DFT results

The (010) facet of monoclinic Ge1 Hf1 O7 Sc2 (space group Cm, No. 8) (13.2 Å thick layer) was studied in HSEsol, where its calculated direct band gap equals 5.546 eV.